Simulation summary

PBE run on Ag1 Al4 Pd1 [P4/mmm] finished: theoretical density = 4.811 g/cm³, mean NN distance = 2.596 Å, cell length a = 4.281 Å, lattice constant c = 6.068 Å, ⟨d_NN⟩ (Ag site, 8-fold coordination) = 2.667 Å
PBE run on Ge1 Si2 Sn3 [P3m1], +1% equibiaxial strain in (10-10) finished: volume per atom = 28.9 A^3/atom
PBEsol run on S3 Sn1 Sr1 [Pnma] finished: cell length a = 8.121 Å, cell parameter along the b axis = 3.868 Å, lattice constant c = 14.11 Å, theoretical density = 4.533 g/cm³, mean NN distance = 2.628 Å, shortest Sn–X distance (X in the first shell) = 2.459 Å
PBE run on B2 C5 Ho5 Mn2 [Cmmm] finished: volume per atom = 14.0 A^3/atom
GW (G₀W₀@PBE) run on α-NaOH, uniaxial strain ∥ [100]: -1.5% finished: computed lowest direct bandgap = 5.670 eV
PBE+D3(BJ) run on 2H-WSe2, -1.5% equibiaxial strain in (0001) finished: perpendicular strain ε_⊥ along the (0001) normal = 0.607 %
r²SCAN run on Sc2GaAlO6 [P-6m2], -1.5% uniaxial strain along [1-100] finished: directionally averaged hole effective mass (harmonic mean) = 1.217 m_0, total energy per atom referenced to zero strain = 1.750 meV/atom, axial stress under uniaxial loading (tensile positive) = -3.486 GPa
HSE06 run on Ni1 O4 Ti1 Zn1 [Imma] finished: highest spin moment of any atom = 1.698 μB
PBEsol run on η-AuSn4 [Ccce] (remark: doubtful) finished: average DOS within approximately ±0.2 eV of the Fermi level = 0.440 states/eV per atom
PET-OMat-S (machine-learned potential) run on Ga1 P2 Rb3 [C2/c] finished: E_f = -0.37 eV/atom
CHGNet 0.3.0+D3(BJ) (machine-learned potential) run on Ag1 Br4 Cu3 [P-43m], +2% equibiaxial strain in (001) finished: total energy per atom referenced to zero strain = 0.072 meV/atom, average in-plane stress (tensile positive) = 0.017 GPa
LDA run on Ba1 Br1 I1 [P3m1] finished: Voigt–Reuss–Hill shear modulus = 5.72 GPa, Hill-averaged Young's modulus = 15.41 GPa, C11 = 36.42 GPa, C12 = 15.60 GPa, C13 = 14.56 GPa
GFN1-xTB (tight binding) run on Ti2CN [Pmm2], +2.4% biaxial strain in the (100) plane finished: volume per atom = 10.6 A^3/atom
PBE run on SnMo2CGe2 [P3m1] finished: theoretical density = 7.957 g/cm³, mean NN distance = 2.445 Å, cell length a = 2.998 Å, lattice constant c = 12.54 Å, ⟨d_NN⟩ (Mo site, 4-fold coordination) = 2.460 Å
HSE06@PBE run on Mo1 S4 W1, two-dimensional crystal, in-plane uniaxial ε = +1.5%, ⊥ shortest lattice translation, other dimensions kept constant finished: electron affinity (EA) = 3.69 eV
PBE run on Au2 Cl3 Cs1 [Cmcm] (remark: doubtful) finished: directionally averaged hole effective mass (harmonic mean) = 1.050 m_0